Simulation summary

| compound | symmetry | case | theory | remark | result |
|---|---|---|---|---|---|
| MnFe$_{2}$Ge (100) | P4/mmm | top layer FeMn, then FeGe and, on the other side, top layer FeGe, then FeMn | r²SCAN | - | mean specific surface energy 1.93 J/m2; mean direction-averaged surface stress (tensile positive) 1.1 N/m |
| ZnIn2SnP4 | I-42m | Fe on Sn's site | r²SCAN with HSE06 band edges | - | number of singly occupied orbitals in the 0 charge state 4; number of singly occupied orbitals in the -1 charge state 5; number of singly occupied orbitals in the -2 charge state 4 |
| AlGa$_{3}$N$_{4}$ | P$\bar{4}$3m | substitutional Ho on the Ga site (HoGa) | r²SCAN with HSE06 band edges | - | non-4f unpaired-electron count for net charge +1 1; non-4f unpaired-electron count for net charge 0 0.00 |
| SrCu2Si | R-3m | (10-14) surface, ending in Cu over SrSi | r²SCAN | - | isotropic surface stress f (tensile positive) 0.6 N/m |
| Sc$_{5}$Cu$_{5}$O$_{13}$ (100) | P1 | top layer Cu, then O, from the bulk band edges | HSE | - | ionisation energy 5.7 eV |
| InLaO (001) | P4/nmm | top layer In, then In and, on the other side, top layer La, then 2 O | r²SCAN | - | mean specific surface energy 0.91 J/m2; mean direction-averaged surface stress (tensile positive) -0.5 N/m |
| BaSrTi2O6 | I4mm | Ti vacancy | r²SCAN with HSE06 band edges | By its imaginary polar vibration the perfect crystal would distort at 0 K, and these numbers are for the undistorted form | trap level E$_{t}$ − E$_{v}$ (2+/1+) 0.60 eV; trap depth E$_{c}$ − E$_{t}$ (2+/1+) 2.74 eV; trap level E$_{t}$ − E$_{v}$ (1+/0) 0.97 eV; trap depth E$_{c}$ − E$_{t}$ (1+/0) 2.37 eV; trap level E$_{t}$ − E$_{v}$ (0/4−) 1.05 eV; trap depth E$_{c}$ − E$_{t}$ (0/4−) 2.28 eV |
| BeZnSe$_{2}$ (001) | P$\bar{4}$m2 | top layer a half layer of Be, then Se, from the bulk band edges | r²SCAN | - | EA 2.7 eV |
| CsK$_{2}$ScP$_{2}$O$_{8}$ (01$\bar{1}$1) | P$\bar{3}$m1 | top layer a half layer of CsO$_{2}$, then K | r²SCAN | - | occupied surface-state energy relative to the VBM 0.47 eV; isotropic surface stress f (tensile positive) 1.4 N/m |
| CsNbB2O6 | Pmn21 | F on O's site, site 2a at 0 0.94 0.39, in the growth that favours it most | r²SCAN with HSE06 band edges | further charges may be stable; Its formation energy is below zero at every Fermi level, so either the crystal takes up this defect in bulk, or a competing phase that would limit it isn't listed | E$_{f}$(q = +1, E$_{F}$ = E$_{VBM}$) -3.83 eV; E$_{f}$(q = 0, E$_{F}$ = E$_{VBM}$) -0.13 eV |
| HfTiO4 | I41/a | Nb on Hf's site | DD-RSH-CAM | - | trap level E$_{t}$ − E$_{v}$ (1+/0) 3.72 eV; trap depth E$_{c}$ − E$_{t}$ (1+/0) 2.24 eV |
| ZnY$_{3}$N | Pnma | neutral N vacancy defect (VN), N-rich | r²SCAN | - | formation energy E$_{f}$ 4.5 eV |
| PdNa$_{2}$P$_{2}$O$_{7}$ | C2/c | substitutional Cl on the O site (ClO), at (0.19, 0.48, 0.39), Wyckoff 8f | r²SCAN with HSE06 band edges | further charges may be stable | zero-phonon line (ZPL) for hole capture at q = 0 2.16 eV; Franck-Condon shift d$_{FC}$ for capture of a hole by a center of charge 0 1.00 eV; mean energy of the phonons coupled to hole capture by a centre of charge 0 72 meV; lower limit of the Huang-Rhys parameter for hole capture at q = 0 13.9; ΔE$_{b}$ (classical, nonradiative hole capture, q = 0) 0.34 eV; luminescence peak if a centre of charge 0 captures a hole radiatively 1.16 eV |
| SrHfAs$_{2}$O$_{8}$ (001) | C2/m | top layer a half layer of Sr, then O, from the bulk band edges | HSE | - | ionisation energy 6.2 eV |
| K2AgSb3O9 | Pn-3 | Sb vacancy | r²SCAN with HSE06 band edges | - | number of singly occupied orbitals in the +1 charge state 0.00; number of singly occupied orbitals in the -1 charge state 0.00; number of singly occupied orbitals in the -2 charge state 1 |
| chalcopyrite BeSiP$_{2}$ | - | substitutional C on the P site (CP), at the defect's most favorable μ limit | r²SCAN with HSE06 band edges | - | E$_{f}$(q = 0, E$_{F}$ = E$_{VBM}$) 2.45 eV; E$_{f}$(q = -1, E$_{F}$ = E$_{VBM}$) 2.54 eV |
| CdAg$_{2}$SiS$_{4}$ (120) | Pmn2$_{1}$ | top layer Ag, then S, Cd (out of CdS), S (out of CdS) and S | r²SCAN | - | isotropic surface stress f (tensile positive) 0.1 N/m |
| 3C-SiC | F-43m | interstitial Mn | r²SCAN with HSE06 band edges | further charges may be stable | number of singly occupied orbitals in the +2 charge state 5; number of singly occupied orbitals in the +1 charge state 0.00 |
| HgCu$_{2}$SiTe$_{3}$S | Cm | substitutional N on the S site (NS) | HSE | - | trap level E$_{t}$ − E$_{v}$ (0/1−) 0.02 eV; trap depth E$_{c}$ − E$_{t}$ (0/1−) 0.77 eV |
| AlMg$_{2}$CuSe$_{4}$ | I$\bar{4}$2m | substitutional vanadium on the Mg site | r²SCAN with HSE06 band edges | further charges may be stable | number of singly occupied orbitals in the +1 charge state 2; number of singly occupied orbitals in the 0 charge state 3 |
| La$_{3}$AsO$_{3}$ (100) | C2/m | top layer O, then La | r²SCAN | - | surface relaxation Δz of the outer O atoms (relative to the slab center, outward positive) -0.05 Å |
| PbLi$_{4}$O$_{4}$ (112) | Cmcm | top layer Li, then 2 O | r²SCAN | - | surface relaxation Δz of the outer Li atoms (relative to the slab center, outward positive) 0.35 Å |
| ZnCN$_{2}$ (310) | I$\bar{4}$2d | top layer Zn, then N | r²SCAN | - | surface relaxation Δz of the outer Zn atoms (relative to the slab center, outward positive) -0.69 Å |
| Co$_{0.5}$Rh$_{1.5}$MnGe | Fm$\bar{3}$m | random solid solution | r²SCAN | - | E$_{f}$ -0.5 eV atom⁻¹ |